Task: estimate the DFT-r2SCAN result for TiWP (P6̄2m, #189).
Answer: C_abs/V of a small sphere in water (400–700 nm) 9.0 μm²/μm³ and C_abs/V of a small sphere in water (700–1350 nm) 3.6 μm²/μm³

Task: estimate the r2SCAN+rVV10 result for RbTlBeBr₄ (P2₁/m, #11).
Answer: minimum Be–Br interatomic distance 2.18 angstrom, minimum Rb–Br interatomic distance 3.32 angstrom and minimum Tl–Br interatomic distance 3.33 angstrom

Task: estimate the DFT-r2SCAN result for Cu₂PdTe₂Se (C2/m, #12).
Answer: Cu 3d PDOS per atom integrated over occupied states 9.7, centroid of the occupied Cu 3d PDOS (EF = 0) -2.76 eV, Pd 4d PDOS per atom integrated over occupied states 9.1, centroid of the occupied Pd 4d PDOS (EF = 0) -3.24 eV, Te 5s PDOS per atom integrated over occupied states 1.9 and centroid of the occupied Te 5s PDOS (EF = 0) -11.58 eV

Q: What does DFT-r2SCAN give for Ni₆Al₃Si (P2₁/m, #11)?
A: The reflectivity for light of wavelength 450 nm is 42 %, the reflectivity for light of wavelength 550 nm is 48 %, the reflectivity for light of wavelength 633 nm is 53 % and the reflectivity for light of wavelength 650 nm is 54 %.